Simulation summary

1. glassy Al3O3N, reaction Al-O + H2 → Al-H + H-O of one molecule with one Al-O bond, at one 1.84 Å bond picked as typical, with the attacked Al bonded to 3 O and 1 N, and the leaving O to 3 Al at angles of 112° and 141° to the bond, in the product: r²SCAN+rVV10 (remark: a learned potential made the glass; other bonds change too; the molecule falls apart with no barrier) distance between the attacked Al and the leaving O 2.88 Å, d(Al–H) between the attacked atom and the attacking atom from the molecule 1.75 Å, distance of the transferred hydrogen from the incoming molecule's attacking hydrogen 1.17 Å, distance between the leaving-group oxygen and the transferring hydrogen 1.02 Å